Computed values

rhombohedral RbK2Cu3As2 (R-3m), P_As, 1 in every 8 substituted / r2SCAN / a-axis lattice constant 5.779 Å / lattice parameter c 20.64 Å / doped-site bond distance d_avg, averaged over the 3 nearest neighbours 2.233 Å / per-atom volume change ΔV/V_0 -0.662 %
vacancy-ordered double perovskite Rb2HfCl6 (Fm-3m), Hf_i^×, simulation box of 36 atoms / PBEsol / max. displacement of host atoms 0.114 Å
Sr2In4O7N (P1), far pair / r2SCAN+rVV10 / total magnetic moment per cell 2 μ_B / maximum spin magnetic moment on a single atom 0.569 μ_B
LaAu2GaSn (P4/nmm), (100) surface, 4.5 Å film / MS1 / mean density of states in a window of roughly ±0.2 eV centred on E_F 0.643 states/eV per atom
Ti3Al (Pm-3n), Cd substituting for Al, 1 in 8 / PET-OMAD-S (machine-learned potential) / substitution energy 0.8 eV
Ta4IrCo (P4/mcc), (101) surface, 3.9 Å film / HSE06 / E_vac − E_F 4.2 eV
perovskite ZnGeO3 (Pnma) / LDA (remark: doubtful: it includes the strain energy of another functional's geometry) / formation energy from the elements -1.8 eV/atom
rhombohedral Cs3Ag3As2 (R-3m) / WC / formation energy from the elements -0.4 eV/atom
orthorhombic Pt5Al (0 1 0) (Cmmm), 5.8-Å-thick slab / r2SCAN / avg. NN distance r_NN 2.670 Å / film thickness (nucleus to nucleus) 3.660 Å / closest atom–atom distance 2.668 Å
TiNiZnIn (F-43m), (110) surface, 4.4 Å film / r2SCAN / avg. NN distance r_NN 2.548 Å / film thickness (nucleus to nucleus) 3.125 Å / closest atom–atom distance 2.422 Å
tetragonal LaRh2P2 (I4/mmm) / HISS / mean density of states in a window of roughly ±0.4 eV centred on E_F 0.274 states/eV per atom
Ba5Cr5O14 (P-3m1), Mo substituting for Cr (site 3 of 3), 1 in 5 / r2SCAN+rVV10 (remark: not the ground state) / maximum spin magnetic moment on a single atom 2.523 μ_B
CaAuP (P63/mmc), (11-20) surface, 6.3 Å film / r2SCAN / avg. NN distance r_NN 2.591 Å / film thickness (nucleus to nucleus) 4.667 Å / closest atom–atom distance 2.402 Å
monoclinic Ti4Al (C2/c), Tl_Al, 1 in every 6 substituted / PET-OMat-S (machine-learned potential) / substitution energy 1.0 eV
trigonal Nb6InS8 (P3), S_Nb^× (site 1 of 2), simulation box of 30 atoms / HISS / mean density of states in a window of roughly ±0.4 eV centred on E_F 0.190 states/eV per atom
rutile-type PdF2 (0 0 1), 8.7-Å-thick slab / PBEsol / E_vac − E_F 5.5 eV
Pb3O4 (Pbam) / r2SCANh / calculated largest gap near E_F 1.904 eV / calculated HOMO-LUMO energy gap ΔE_HL 1.904 eV [experimental value: Pb3O4 (red lead, P42/mbc): band gap = 2.25 eV]
perovskite BaSnO3, Mo_Sn, 1 in every 7 substituted / PBEsol (remark: doubtful: the moment doesn't fit the electron count, so bands are partly filled on this k-mesh) / total magnetic moment per cell 1.482 μ_B / maximum spin magnetic moment on a single atom 0.844 μ_B
monoclinic ordered Zr0.5Ti0.5SeTe (P2/m) / rVV10 / bulk elastic modulus 33 GPa
tetragonal CaPtAl (1 0 0) (P4/nmm), 8.4-Å-thick slab / r2SCAN / E_vac − E_F 3.5 eV
monoclinic La2WO6 (P21/c), Cl_O (site 2 of 3), Cl doping level: 8.33% / TASK / total magnetic moment per cell 1 μ_B
Ca2Cu2Ga, (100)-oriented slab, roughly 8 Å in thickness, outermost Ca sites occupied by Mg / HISS / E_vac − E_F 4.2 eV
triclinic Ti3Te5 (P-1), V_Ti^× (site 3 of 4), 32-atom supercell, Te-rich conditions / LDA (remark: doubtful: it includes the strain energy of another functional's geometry) / ΔE_f 0.5 eV
tetragonal ordered Ga0.2Al0.8N (1 0 0) (I-4), 3.5-Å-thick slab / HSEsol / calculated direct band gap 1.814 eV
monoclinic CoAlCl6 (C2), freestanding sheet, 2 layers thick / r2SCAN+rVV10 / calculated direct band gap 2.004 eV
Hf2PtNiSi2 (R3m), (11-20) surface, 8.3 Å film / PBEsol / ionization potential (IP) 4.1 eV
orthorhombic Mg2CrFeAl2O8 (Imm2) / optPBE-vdW (remark: not the ground state) / average volume per atom 10 Å³ per atom
trigonal CoAg3Cu2 (11-20) (P3m1), 8.2-Å-thick slab / HSE06 / net spin moment 0.3 μ_B/atom
Mg4Pd3Au (R-3m), (11-20) surface, 6.7 Å film / HSE06 / mean density of states in a window of roughly ±0.2 eV centred on E_F 0.318 states/eV per atom
rhombohedral CoPt2Cu (11-20) (R3m), 8.0-Å-thick slab / r2SCAN / mean density of states in a window of roughly ±0.2 eV centred on E_F 0.691 states/eV per atom / maximum spin magnetic moment on a single atom 2.206 μ_B
1T-SnSe2, Te_Se, 1 in every 18 substituted / r2SCAN+D3(BJ) / a-axis lattice constant 3.842 Å / lattice parameter c 6.265 Å / doped-site bond distance d_avg, averaged over the 3 nearest neighbours 2.886 Å / per-atom volume change ΔV/V_0 1.608 %
tetragonal UPdSb2 (P4/nmm), Pb_Sb (4-fold site), 1 in every 16 substituted / PBEsol / a-axis lattice constant 4.323 Å / lattice parameter c 9.384 Å / doped-site bond distance d_avg, averaged over the 4 nearest neighbours 2.812 Å / per-atom volume change ΔV/V_0 0.378 %